Q: What does r²SCAN on HSE06 geometries give for a Co(Ga) center in gallium(III) nitride (GaN) (charge +1, spin 5/2, about C3v symmetry, nucleus: Co with 4 N at 1.90 to 1.91 Å, part of the defect and with the most spin)?
A: The net spin on the atom (in its Voronoi cell) is 3.036 electrons.

Q: What does PBEsol on HSE06 geometries give for a nearest-neighbor N(Ge)–Va(Ge) pair in germanium (Ge) (at the measured lattice, charge -2, spin 1/2, about Cs symmetry, nucleus: Ge with 4 Ge at 2.46 to 2.50 Å, 4.44 Å from the atom with the most spin, mean of 2 alike) (remark: probably depends on the cell's size; sensitive to the k-mesh)?
A: The net spin on the atom (in its Voronoi cell) is 0.015 electrons.

Q: What does r²SCAN on HSE06 geometries give for a Pd(Hf) center in monoclinic hafnia (charge +2, spin 1, about C1 symmetry, nucleus: Hf with 7 O at 2.02 to 2.29 Å, 2.29 Å from the atom with the most spin)?
A: The net spin on the atom (in its Voronoi cell) is -0.020 electrons.

Task: estimate the HSE06 result for a nearest-neighbor Ti(Hf)–Y(Hf) pair in HZO (HfZrO₄) (#7) (polar orthorhombic phase, Hf and Zr in alternate (001) planes, charge 0, spin 1/2, about C1 symmetry, nucleus: Y with 7 O at 2.14 to 2.55 Å, part of the defect, 4.67 Å from the atom with the most spin) (remark: a lower, rearranged state exists).
Answer: net spin on the atom (in its Voronoi cell) 0.003 electrons, net p spin on the atom (in its PAW sphere) 0.003 electrons, net d spin on the atom (in its PAW sphere) 0.001 electrons and net f spin on the atom (in its PAW sphere) 0.001 electrons

Q: What does r²SCAN on HSE06 geometries give for a nearest-neighbor Ti(Hf)–Va(O) pair in zircon-type hafnium orthosilicate (charge +1, spin 1/2, about Cs symmetry, nucleus: Ti with 7 O at 2.02 to 2.50 Å, part of the defect and with the most spin)?
A: The net spin on the atom (in its Voronoi cell) is 0.900 electrons.

Q: What does PBEsol on HSE06 geometries give for an In(Sn) center in rutile stannic oxide (#136) (charge +1, spin 1, about C2v symmetry, nucleus: Sn with 6 O at 2.01 to 2.18 Å, 2.18 Å from the atom with the most spin, mean of 2 alike) (remark: not a gapped ground state in this method)?
A: The net spin on the atom (in its Voronoi cell) is -0.006 electrons.

Q: What does HSE06 give for a nearest-neighbor Ga(Si)–O(C) pair in 4H-silicon carbide (4H polytype, charge 0, spin 1/2, on the hexagonal site of Si and the quasi-cubic site of C, about C1 symmetry, nucleus: Si with 3 C at 1.85 Å, with the most spin)?
A: The net spin on the atom (in its Voronoi cell) is 0.376 electrons, the net s spin on the atom (in its PAW sphere) is 0.028 electrons, the net p spin on the atom (in its PAW sphere) is 0.170 electrons and the net d spin on the atom (in its PAW sphere) is -0.001 electrons.

Task: estimate the r²SCAN on HSE06 geometries result for a nearest-neighbor Ga(Si)–Te(Si) pair in silicon (Si) (charge 0, spin 1/2, about C3v symmetry, nucleus: Si with 4 Si at 2.36 Å, 4.48 Å from the atom with the most spin, mean of 3 alike, the lower in isotropic coupling's size of 2 such) (remark: the cell is far too small for this state; sensitive to the k-mesh).
Answer: net spin on the atom (in its Voronoi cell) 0.002 electrons

Task: estimate the PBEsol on HSE06 geometries result for Y on La's site next to Y on La's site in hexagonal La2O3 (P-3m1) (charge +1, spin 1/2, about Cs symmetry, nucleus: Y with 7 O at 2.22 to 2.89 Å, part of the defect, 2.56 Å from the atom with the most spin, mean of 2 alike).
Answer: net spin on the atom (in its Voronoi cell) -0.008 electrons

Q: What does DD-PBE0 on HSE06 geometries give for a nearest-neighbor Ge(Si)–P(Si) pair in beta-silicon nitride (charge 0, spin 1/2, about C1 symmetry, nucleus: P with 4 N at 1.57 to 1.67 Å, part of the defect, 3.07 Å from the atom with the most spin) (remark: this charge is never the stable one)?
A: The net spin on the atom (in its Voronoi cell) is 0.049 electrons.

Q: What does PBEsol on HSE06 geometries give for F on O's site next to Ga on Zr's site in monoclinic ZrO2 (P21/c) (charge +1, spin 1/2, on the O site with 3 Zr at a mean 2.09 Å, about C1 symmetry, nucleus: F with 2 Zr at 2.10 to 2.12 Å and 1 Ga at 2.40 Å, part of the defect, 2.78 Å from the atom with the most spin) (remark: a lower, rearranged state exists)?
A: The net spin on the atom (in its Voronoi cell) is 0.000 electrons.

Task: estimate the r²SCAN on HSE06 geometries result for a nearest-neighbor Y(Al)–Va(Al) pair in alpha-aluminum oxide (charge 0, spin 1/2, about C1 symmetry, nucleus: Y with 7 O at 2.09 to 2.83 Å, part of the defect, 7.11 Å from the atom with the most spin) (remark: a lower, rearranged state exists).
Answer: net spin on the atom (in its Voronoi cell) 0.000 electrons

Q: What does DD-PBE0 on HSE06 geometries give for Si on Y's site next to a vacancy of O in cubic Y2O3 (Ia-3) (charge +2, spin 1/2, on the Y site with 6 O at a mean 2.28 Å, about C1 symmetry, nucleus: Y with 5 O at 2.19 to 2.41 Å, 4.08 Å from the atom with the most spin)?
A: The net spin on the atom (in its Voronoi cell) is 0.226 electrons.

Task: estimate the HSE06 result for a Sb(Ga) center in gallium(III) phosphide (GaP) (charge -1, spin 1/2, about C3v symmetry, nucleus: P with 4 Ga at 2.36 to 2.37 Å, 3.85 Å from the atom with the most spin, mean of 3 alike).
Answer: net spin on the atom (in its Voronoi cell) 0.012 electrons, net s spin on the atom (in its PAW sphere) 0.002 electrons, net p spin on the atom (in its PAW sphere) 0.002 electrons and net d spin on the atom (in its PAW sphere) 0.001 electrons

Q: What does r²SCAN on HSE06 geometries give for a nearest-neighbor Ga(As)–Va(As) pair in gallium(III) arsenide (GaAs) (charge 0, spin 1/2, about C1 symmetry, nucleus: Ga with 3 As at 2.50 to 2.63 Å and 1 Ga at 2.80 Å, 5.2 Å from the atom with the most spin)?
A: The net spin on the atom (in its Voronoi cell) is -0.005 electrons.

Q: What does r²SCAN on HSE06 geometries give for a nearest-neighbor Ca(Al)–Zr(Al) pair in aluminum nitride (AlN) (charge +1, spin 1/2, about C1 symmetry, nucleus: Ca with 5 N at 2.16 to 2.76 Å, part of the defect, 2.19 Å from the atom with the most spin)?
A: The net spin on the atom (in its Voronoi cell) is 0.046 electrons.